We ran r2SCAN on Sc2Co3Ru (space group P63/mmc) and found that its 3d-projected local density of states at the Fermi level per eV per scandium atom is 0.40, its 3d-projected local density of states at the Fermi level per eV per cobalt atom is 0.94 and its 4d-projected local density of states at the Fermi level per eV per ruthenium atom is 0.73.